A C atom (in C2H6N; bonded to 3 H and N; one of 2 alike) of the adsorbed product of the step Hf(NMe2)4 → Hf(NMe2)3* + NMe2* on bare InAs(110) (coverage 0.64 per nm²) was studied in r²SCAN+rVV10 (remark: the product may have lower forms), where its d_min(C–H) equals 1.09 Å, its longest C–H bond length equals 1.11 Å, its d_C-N equals 1.44 Å and its vertical position with respect to the top non-H surface atom prior to adsorption equals 1.8 Å.

A C atom (bonded to 2 H, N and C) of intact adsorbed BuNH2 on clean (0001) surface of cobalt (at a coverage of 1.19/nm²) was studied in r²SCAN+rVV10, where its d_min(C–H) equals 1.09 Å, its longest C–H bond length equals 1.10 Å, its d_C-N equals 1.48 Å, its r(C-C) equals 1.51 Å and its vertical position with respect to the top non-H surface atom prior to adsorption equals 3.2 Å.

Within r²SCAN+rVV10, a C atom (bonded to 3 H and N) of intact adsorbed HNEtMe on (2×2) phase of fcc-site O on Ir(111) at 1/4 ML coverage (at a coverage of 0.98/nm²) is found to have a d_min(C–H) of 1.08 Å, a longest C–H bond length of 1.09 Å, a d_C-N of 1.48 Å and a vertical position with respect to the top non-H surface atom prior to adsorption of 1.8 Å.

Within r²SCAN+rVV10, a C atom (bonded to 3 H and Zn) of intact adsorbed ZnMe2 on bare Mo(110) (coverage 0.89 per nm²) (remark: at best metastable, as a reacted form is lower) is found to have a d_min(C–H) of 1.09 Å, a longest C–H bond length of 1.10 Å, a d_C-Zn of 1.98 Å and a vertical position with respect to the top non-H surface atom prior to adsorption of 2.8 Å.

A C atom (in C4H12NSi; bonded to 2 H, N and C; C-N 1.48 Å, C-C 1.52 Å) of the adsorbed product of the step O-H* + SiH2(NEt2)2 → O-SiH2(NEt2)* + HNEt2 on hydroxylated monoclinic HfO2(-111), with 2.3 terminal OH, 2.3 bridging OH and 2.3 H2O per nm² (coverage 0.76 per nm²) was studied in r²SCAN+rVV10 (remark: the product may have lower forms), where its d_min(C–H) equals 1.09 Å, its longest C–H bond length equals 1.10 Å and its vertical position with respect to the top non-H surface atom prior to adsorption equals 1.7 Å.

Within r²SCAN+rVV10, a C atom (bonded to 3 H and Si; one of 3 alike) of intact adsorbed SiMe3(OH) on bare Cu(111) (coverage 1.14 per nm²) is found to have a d_min(C–H) of 1.09 Å, a longest C–H bond length of 1.10 Å, a d_C-Si of 1.85 Å and a vertical position with respect to the top non-H surface atom prior to adsorption of 3.4 Å.

Within r²SCAN+rVV10, a C atom (in C4H10AlO3; bonded to 2 H, O and C) of the adsorbed product of the step O-AlEt2* + O3 → O-AlEt(CH2CH2-OOOH)* (earlier: AlEt3 monomer binds at O-H and loses Et as C2H6) on hydroxylated (0001) surface of α-Al2O3 with a bridging OH density of 15.3 nm⁻² (at a coverage of 0.73/nm²) (remark: the product may have lower forms) is found to have a d_min(C–H) of 1.09 Å, a longest C–H bond length of 1.10 Å, a d_C-O of 1.47 Å, a r(C-C) of 1.51 Å and a vertical position with respect to the top non-H surface atom prior to adsorption of 3.0 Å.

Within r²SCAN+rVV10, a C atom (bonded to 3 H and C; one of 2 alike) of intact adsorbed acetylacetone (enol) on pristine In0.5Ga0.5As (110) facet (at a coverage of 0.69/nm²) (remark: the alloy is an ordered stand-in) is found to have a d_min(C–H) of 1.09 Å, a longest C–H bond length of 1.10 Å, a r(C-C) of 1.48 Å and a vertical position with respect to the top non-H surface atom prior to adsorption of 2.5 Å.

Within r²SCAN+rVV10, a C atom (bonded to 3 H and C; 2.7 Å above the adsorbate-free surface's top heavy atom) of intact adsorbed AlEt3 on pristine GaAs (110) facet (at a coverage of 0.74/nm²) (remark: partly dissociated, with a bond stretched by over 18%) is found to have a d_min(C–H) of 1.09 Å, a longest C–H bond length of 1.10 Å and a r(C-C) of 1.53 Å.

A C atom (in C4H12NSi; bonded to 3 H and N; one of 2 alike) of reacted SiMe3(NMe2) (split into C4H12NSi (on Ta), CH2 (on Ta) and H (on Ta)) on bare θ-TaN(0001), ending in Ta (coverage 1.12 per nm²) was studied in r²SCAN+rVV10 (remark: the surface is metastable, as it has a lower form; other products may be lower), where its d_min(C–H) equals 1.09 Å, its longest C–H bond length equals 1.10 Å, its d_C-N equals 1.48 Å and its vertical position with respect to the top non-H surface atom prior to adsorption equals 3.3 Å.

Within r²SCAN+rVV10, a C atom (bonded to 3 H and N; one of 6 alike) of intact adsorbed SiH(NMe2)3 on clean (110) surface of tungsten (at a coverage of 0.88/nm²) (remark: at best metastable, as a reacted form is lower) is found to have a d_min(C–H) of 1.09 Å, a longest C–H bond length of 1.10 Å, a d_C-N of 1.48 Å and a vertical position with respect to the top non-H surface atom prior to adsorption of 3.1 Å.

Within r²SCAN+rVV10, a C atom (in C7H12HfNO; bonded to 3 H and N; one of 2 alike) of the adsorbed product of the step O-Hf(C5H5)(NMe2)2* + H2O → O-Hf(C5H5)(NMe2)(OH)* + HNMe2 (earlier: HfCp(NMe2)3 binds at O-H and loses NMe2 as HNMe2) on hydroxylated m-ZrO2(001) at a bridging OH coverage of 7.5 nm⁻² (at a coverage of 0.93/nm²) (remark: the product may have lower forms) is found to have a d_min(C–H) of 1.09 Å, a longest C–H bond length of 1.10 Å, a d_C-N of 1.45 Å and a vertical position with respect to the top non-H surface atom prior to adsorption of 2.9 Å.